Simulation summary

DFT (r2SCAN) predicts that In1 Li1 S1 (space group #63) has a crystallographic density D_x of 3.774 g/cm³, a mean NN distance of 2.547 angstrom, a cell parameter a of 3.835 angstrom, a b of 14.11 angstrom, a c of 5.001 angstrom and an average of the 4 shortest interatomic distances from the Li site of 2.546 angstrom.
r2SCAN+D3(BJ) gives SnTe2 (space group R-3m) a crystallographic density D_x of 6.509 g/cm³, a mean NN distance of 2.965 angstrom, a cell parameter a of 4.157 angstrom, a c of 19.12 angstrom and an average of the 6 shortest interatomic distances from the Sn site of 2.965 angstrom.